At the r2SCAN level, PtAgC (P3m1) shows a formation energy per atom of 0.72 eV per atom.
According to r2SCAN, DyMo2Fe10 (Immm) (remark: 4f levels left out) has a calculated E_gap of 0.00 eV.
According to r2SCAN, ordered Sn0.5Ge0.25Si0.25 (P-1) has a mass per unit volume of 4.95 g/cc, an energy above the convex hull of competing phases of 57 meV per atom, an energy of cohesion of 3.71 eV per atom and a DOS at the Fermi level of 0.03 per eV per atom.
According to r²SCAN+rVV10, PdGaS3 (P2/c) has a mass per unit volume of 4.40 g/cc, an energy above the convex hull of competing phases of 46 meV per atom and an energy of cohesion of 3.90 eV per atom.
At the r2SCAN level, the LiGaS2 (110) surface (I-42d) shows a valence band maximum below the vacuum level of 6.57 eV.
According to r2SCAN, the (130) surface of Ti2O3 (Immm) has a surface energy γ of 0.95 J/m2.
At the r²SCAN+rVV10 level, MnPo2 (P-3m1) shows a formation energy per atom of -0.23 eV per atom.
According to r²SCAN+U, CaTi4O8 (P-1) has an average volume per atom of 13.3 Å³ per atom.
According to r2SCAN, NbIn5Al (Cmcm) has a formation energy per atom of -0.05 eV per atom.
According to r2SCAN, La3Th3PaO13 (R-3) has an elastic shear modulus of 72 GPa and an elastic modulus of 187 GPa.
According to r²SCAN+rVV10, MgGeBi2 (P-3m1) has a formation energy per atom of -0.05 eV per atom.
At the HSE06 level, Ba2Bi2O7 (Imma) shows a calculated direct gap E_g^dir of 1.74 eV.
At the r²SCAN+rVV10 level, Y4TiSb5 (R-3m) (remark: the magnetic order is undecided) shows a largest atomic magnetic moment of 0.69 μ_B, a magnetization of 0.00 T, an absolute spin polarisation at the Fermi level of 0.00 % and an energy of the lowest non-ferromagnetic order relative to the ferromagnetic state of -3 meV per magnetic atom.
According to r2SCAN, CaMn2As2 (P-3m1) has a bulk modulus K of 59 GPa.
According to r2SCAN, Mn2FeRhSi (P2_1) has an average volume per atom of 13.4 Å³ per atom.
At the r²SCAN+rVV10 level, PbPtS3 (Pnma) shows an average volume per atom of 20.7 Å³ per atom.